When a nearest-neighbor V_In–N_O pair in bixbyite indium oxide (Ia3̄, cubic) (charge +1, spin 1/2, on the In site with 6 O at a mean 2.19 Å, about C1 symmetry, nucleus: In with 5 O at 2.08 to 2.22 Å, 3.43 Å from the atom with the most spin) is calculated with HSE06 hybrid DFT (remark: this charge is never the stable one; the isotropic part lacks core polarization), the principal ¹¹⁵In hyperfine value (smallest in size) is 11.7 MHz, the principal ¹¹⁵In hyperfine value (middle in size) is 11.8 MHz and the principal ¹¹⁵In hyperfine value (largest in size) is 15.3 MHz.